nickel indium lead germanide Ni<sub>10</sub>In<sub>6</sub>PbGe<sub>10</sub> (Amm2), (010) face, another cut, no spin by DFT-PBEsol -> surface energy per unit area 0.41 J m⁻²
Ba4AgCu3S4F4 (P4/nmm), (118) surface by DFT (r2SCAN) -> surface energy per unit area 0.55 J m⁻²
Zr-Sn compound Zr<sub>2</sub>Sn (Pnma), (112) face by DFT (r2SCAN) -> surface energy per unit area 1.42 J m⁻²
K7LiPb8O12 (P1), (010) surface by DFT (r2SCAN) (remark: may be polar) -> surface energy per unit area 0.45 J m⁻²
chalcopyrite MgGeSb<sub>2</sub> (102) surface by r2SCAN+rVV10 -> surface energy per unit area 0.64 J m⁻²
W-Al compound WAl<sub>3</sub> (I4/mmm), (112) face by DFT (r2SCAN) -> surface energy per unit area 0.96 J m⁻²
Sr-Cd-Sn compound SrCdSn (P-62m), (10-11) face by DFT (r2SCAN) -> surface energy per unit area 0.71 J m⁻²
Ir-Ga compound IrGa (C2/m), (31-1) face by DFT (r2SCAN) -> surface energy per unit area 1.52 J m⁻²
barium zinc phosphide Ba<sub>2</sub>ZnP<sub>2</sub> (Ibam), (010) face by DFT (r2SCAN) -> surface energy per unit area 0.52 J m⁻²
Ta-W-Ir-Pt compound TaW<sub>3</sub>Ir<sub>4</sub>Pt<sub>4</sub> (C2/m), (131) face by DFT (r2SCAN) -> surface energy per unit area 2.50 J m⁻²
(C<sub>16</sub>H<sub>17</sub>ONSe)(C<sub>16</sub>H<sub>17</sub>O<sub>2</sub>N) (P1), (01-1) face by r2SCAN+D4 -> surface energy per unit area 0.10 J m⁻²
ScZr<sub>3</sub>C<sub>3</sub>Cl<sub>2</sub> (0001) surface (P3m1) by DFT (r2SCAN) -> surface energy per unit area 0.06 J m⁻²
iron zirconium bromide FeZr<sub>6</sub>Br<sub>12</sub> (R-3), (3-1-21) face by r2SCAN+rVV10 -> surface energy per unit area 0.24 J m⁻²
calcium manganese oxide CaMn<sub>7</sub>O<sub>12</sub> (Im-3), (321) face by DFT (r2SCAN) -> surface energy per unit area 1.34 J m⁻²
BaSr<sub>2</sub>GeO<sub>5</sub> (111) surface (I4/mcm) by DFT (r2SCAN) -> surface energy per unit area 1.03 J m⁻²
indium(I) chloride (221) surface (P4/nmm) by r2SCAN+rVV10 -> surface energy per unit area 0.27 J m⁻²